Calculated properties

Formula & System & Functional & Remark & Mean Z*$_{aa}$(Nb) [e] & avg. Nb Born effective charge (BEC, bb component) [e] & Mean niobium Born dynamical charge along c [e] & Mean Z*$_{aa}$(Zr) [e] & avg. Zr Born effective charge (BEC, bb component) [e] & Mean zirconium Born dynamical charge along c [e] \\
\hline
perovskite-phase SrZrO$_{3}$ with 1 magnesium and 2 niobium co-substituted for zirconium in every 8 formula units & zero-stress geometry in P$\bar{1}$, lowest-energy atomic arrangement found, axes chosen so that a$_{pc}$ ≤ b$_{pc}$ ≤ c$_{pc}$ & PBEsol on r2SCAN+rVV10 geometries & not checked against measurements & 7.24 & 6.60 & 6.61 & 5.94 & 6.05 & 6.05 \\